Simulation summary

An O atom (bonded to 2 In and 1 Zn; to 2 In and 2 Zn without the defect; 3.00 Å from the defect) at interstitial H (charge -1; as H on metal; nearest metals In at 1.7 Å, Ga at 2.9 Å, In at 2.9 Å, Ga at 3.4 Å and Ga at 3.5 Å) in low-density amorphous InGaZnO₄ (5.53 g/cm³) was studied in DFT-r2SCAN (remark: not checked against measurements; a learned potential made the glass; usually not the lowest form at this charge; includes a lasting rearrangement of the glass; without the cell's charged background, about 0.2 eV higher per unit of positive charge; with the core hole its sign may differ), where its initial-state O 1s core-level binding energy shift relative to the O average in the defect-free film equals -0.59 eV and its initial-state O 1s core-level shift (CLS) from the same atom's binding energy in the pristine structure equals -0.42 eV.